Calculated properties

TlSn3Te4 in Cmmm by r2SCAN+rVV10 -> formation enthalpy -0.3 eV atom⁻¹
Pr12Ni6Ge in Im-3 by r2SCAN -> formation enthalpy -0.2 eV atom⁻¹
FeAlO3 in R-3 by r2SCAN+U -> formation enthalpy -2.5 eV atom⁻¹
GdRuSn in P4/nmm by r2SCAN -> formation enthalpy -0.6 eV atom⁻¹
Pr2Zn3Ge6 in Cmcm by r2SCAN+rVV10 -> formation enthalpy -0.5 eV atom⁻¹
GdCo12B6 in R-3m by r2SCAN -> formation enthalpy -0.2 eV atom⁻¹
Li2CdTiO4 in Pmn21 by HSE06 -> formation enthalpy -2.3 eV atom⁻¹
ScInTe3 in R3m by optB88-vdW -> formation enthalpy -0.8 eV atom⁻¹
ScTiO in P4/nmm by PBEsol -> formation enthalpy -2.0 eV atom⁻¹
Fe5B2 in C2/c by r2SCAN -> formation enthalpy -0.1 eV atom⁻¹
CdWN2 in P63/mmc by r2SCAN -> formation enthalpy -0.2 eV atom⁻¹
GeSi3O8 in Immm by r2SCAN -> formation enthalpy -2.6 eV atom⁻¹
InSi3C3N in Pm by r2SCAN -> formation enthalpy -0.2 eV atom⁻¹
FeSi-type RuGe by r2SCAN+rVV10 -> formation enthalpy -0.3 eV atom⁻¹
Er2FeGe4 in Amm2 by r2SCAN+rVV10 -> formation enthalpy -0.6 eV atom⁻¹
ZnGaAlO4 in Imma by r2SCAN -> formation enthalpy -2.4 eV atom⁻¹
BaTi6O13 in P-1 by HSE06 -> formation enthalpy -3.2 eV atom⁻¹
Cu2MgO4 in I41/amd, spin-restricted by r2SCAN+U -> formation enthalpy -1.2 eV atom⁻¹
Ni2(TeO3)Cl2 in P21/m by r2SCAN+U -> formation enthalpy -1.1 eV atom⁻¹
Hg3Tl3S in P21/m by r2SCAN -> formation enthalpy -0.2 eV atom⁻¹
HfZr3N2 in P-3m1 by r2SCAN -> formation enthalpy -1.4 eV atom⁻¹
Fe13Ti7O30 in P1 by r2SCAN+U -> formation enthalpy -2.3 eV atom⁻¹
Dy2GeI2 in R-3m by HSE06+D3 -> formation enthalpy -1.4 eV atom⁻¹
Sc6IrZnO in F-43m by r2SCAN -> formation enthalpy -1.0 eV atom⁻¹
BaY2CoO5 in Imm2 by r2SCAN+U -> formation enthalpy -3.1 eV atom⁻¹
C4N4Te in P212121 by r2SCAN -> formation enthalpy 0.5 eV atom⁻¹
RbH2I3O9 in P1 by HSE06+D3 -> formation enthalpy -0.6 eV atom⁻¹
InAsO4 in Cmcm by HSE06 -> formation enthalpy -1.5 eV atom⁻¹ [measured: InAsO4 (phase not stated): formation enthalpy -233.8 kcal/mol, or -1.69 eV/atom (298 K)]
AgTa3O8 in Ibam by r2SCAN -> formation enthalpy -2.7 eV atom⁻¹
Ho7S8 in Fm-3m by r2SCAN -> formation enthalpy -2.3 eV atom⁻¹
ScCoSn in Pnma by r2SCAN -> formation enthalpy -0.5 eV atom⁻¹
Zr3GaC in Pm-3m by r2SCAN -> formation enthalpy -0.6 eV atom⁻¹